DFT results

* TlAg$_{6}$F$_{12}$ (space group R$\bar{3}$, #148): r2SCAN hole mass (in the ab plane) 8.4 m_e, hole mass (along c) 7.1 m_e